BaAg₂CuV₂O₈(001) surface in P1̄, outermost layer half a plane of Cu, subsurface O, O, Ag, O, V, O and Ba / DFT (r2SCAN) / surface energy σ: 0.67 J/m^2
BaPd₂SnBi(100) surface in P2₁/m, outermost layer Pd, subsurface BaBi / r2SCAN+rVV10 / tensile surface stress τ averaged over in-plane directions: 0.9 N/m
anti-ThCr2Si2-type Gd₂BiO₂ / DFT (r2SCAN) / magnetic moment per atom: 0.00 μB/atom
In0.5Sc1.5O3 in Ia-3, random alloy / DFT (r2SCAN) / ΔHf: -3.34 eV atom⁻¹